- gaseous ScCl2(NEtMe), name: dichloro(ethylmethylamido)scandium: ωB97M-V//ωB97X-D3(BJ) N 2p weight in the hole orbital created by vertical ionization 65 %, H 1s weight in the hole orbital created by vertical ionization 13 %, Sc 3d weight in the hole orbital created by vertical ionization 10 %, C 2p weight in the hole orbital created by vertical ionization 7 %, hole-orbital weight outside the occupied free-atom shells (vertical ionization) 4 %, RMS radius of the orbital vacated by vertical ionization 1.6 Å
- gaseous BCl2(NMe2), name: dichloro(dimethylamino)borane: ωB97M-V//ωB97X-D3(BJ) N 2p weight in the hole orbital created by vertical ionization 58 %, Cl 3p weight in the hole orbital created by vertical ionization 16 %, H 1s weight in the hole orbital created by vertical ionization 15 %, C 2p weight in the hole orbital created by vertical ionization 5 %, B 2p weight in the hole orbital created by vertical ionization 4 %, RMS radius of the orbital vacated by vertical ionization 1.8 Å
- gaseous GaMe2(NMe2), name: (dimethylamido)dimethylgallium: ωB97M-V//ωB97X-D3(BJ) N 2p weight in the hole orbital created by vertical ionization 71 %, H 1s weight in the hole orbital created by vertical ionization 18 %, Ga 4p weight in the hole orbital created by vertical ionization 6 %, RMS radius of the orbital vacated by vertical ionization 1.5 Å
- gaseous ZrCl3(NEtMe), name: trichloro(ethylmethylamido)zirconium: ωB97M-V//ωB97X-D3(BJ) N 2p weight in the hole orbital created by vertical ionization 62 %, H 1s weight in the hole orbital created by vertical ionization 12 %, Zr 4d weight in the hole orbital created by vertical ionization 9 %, C 2p weight in the hole orbital created by vertical ionization 7 %, Cl 3p weight in the hole orbital created by vertical ionization 7 %, RMS radius of the orbital vacated by vertical ionization 1.7 Å
- gaseous HfF4(NHMe2), name: (dimethylamine)tetrafluorohafnium: ωB97M-V//ωB97X-D3(BJ) N 2p weight in the hole orbital created by vertical ionization 56 %, H 1s weight in the hole orbital created by vertical ionization 18 %, C 2p weight in the hole orbital created by vertical ionization 10 %, F 2p weight in the hole orbital created by vertical ionization 8 %, RMS radius of the orbital vacated by vertical ionization 1.8 Å
- gaseous Ru(NMe2)3, name: tris(dimethylamido)ruthenium: ωB97M-V//ωB97X-D3(BJ) (remark: spin-contaminated) N 2p weight in the hole orbital created by vertical ionization 80 %, H 1s weight in the hole orbital created by vertical ionization 17 %, RMS radius of the orbital vacated by vertical ionization 2.5 Å
- gaseous H2CN, name: methaniminyl radical: ωB97M-V//ωB97X-D3(BJ) N 2p weight in the hole orbital created by vertical ionization 78 %, H 1s weight in the hole orbital created by vertical ionization 19 %, RMS radius of the orbital vacated by vertical ionization 1.2 Å
- gaseous InCl2(Me-amd), name: dichloro(N,N'-dimethylacetamidinato)indium: ωB97M-V//ωB97X-D3(BJ) N 2p weight in the hole orbital created by vertical ionization 86 %, H 1s weight in the hole orbital created by vertical ionization 10 %, RMS radius of the orbital vacated by vertical ionization 1.8 Å
- gaseous GeMe3(NC4H8), name: trimethyl(pyrrolidino)germane: ωB97M-V//ωB97X-D3(BJ) N 2p weight in the hole orbital created by vertical ionization 69 %, H 1s weight in the hole orbital created by vertical ionization 15 %, C 2p weight in the hole orbital created by vertical ionization 10 %, RMS radius of the orbital vacated by vertical ionization 1.6 Å
- gaseous As(NH2)3, name: triaminoarsine: ωB97M-V//ωB97X-D3(BJ) N 2p weight in the hole orbital created by vertical ionization 52 %, As 4p weight in the hole orbital created by vertical ionization 28 %, As 4s weight in the hole orbital created by vertical ionization 12 %, RMS radius of the orbital vacated by vertical ionization 1.8 Å
- gaseous SiF3(NEtMe), name: (ethylmethylamino)trifluorosilane: ωB97M-V//ωB97X-D3(BJ) N 2p weight in the hole orbital created by vertical ionization 68 %, H 1s weight in the hole orbital created by vertical ionization 13 %, C 2p weight in the hole orbital created by vertical ionization 10 %, RMS radius of the orbital vacated by vertical ionization 1.5 Å
- gaseous GaH2(NHMe), name: dihydrido(methylamido)gallium: ωB97M-V//ωB97X-D3(BJ) N 2p weight in the hole orbital created by vertical ionization 77 %, H 1s weight in the hole orbital created by vertical ionization 11 %, Ga 4p weight in the hole orbital created by vertical ionization 8 %, RMS radius of the orbital vacated by vertical ionization 1.4 Å
- gaseous NbCl4(NHMe), name: tetrachloro(methylamido)niobium: ωB97M-V//ωB97X-D3(BJ) N 2p weight in the hole orbital created by vertical ionization 62 %, Cl 3p weight in the hole orbital created by vertical ionization 17 %, H 1s weight in the hole orbital created by vertical ionization 8 %, Nb 4d weight in the hole orbital created by vertical ionization 7 %, RMS radius of the orbital vacated by vertical ionization 1.8 Å
- gaseous Me-amd, name: the neutral radical of the N,N'-dimethylacetamidinato ligand: ωB97M-V//ωB97X-D3(BJ) N 2p weight in the hole orbital created by vertical ionization 84 %, H 1s weight in the hole orbital created by vertical ionization 11 %, RMS radius of the orbital vacated by vertical ionization 1.8 Å
- gaseous GaCl2(NEt2), name: dichloro(diethylamido)gallium: ωB97M-V//ωB97X-D3(BJ) N 2p weight in the hole orbital created by vertical ionization 69 %, C 2p weight in the hole orbital created by vertical ionization 12 %, H 1s weight in the hole orbital created by vertical ionization 7 %, Ga 4p weight in the hole orbital created by vertical ionization 4 %, RMS radius of the orbital vacated by vertical ionization 1.6 Å
- gaseous GaCl2(NHtBu), name: (tert-butylamido)dichlorogallium: ωB97M-V//ωB97X-D3(BJ) N 2p weight in the hole orbital created by vertical ionization 74 %, C 2p weight in the hole orbital created by vertical ionization 12 %, Ga 4p weight in the hole orbital created by vertical ionization 4 %, RMS radius of the orbital vacated by vertical ionization 1.6 Å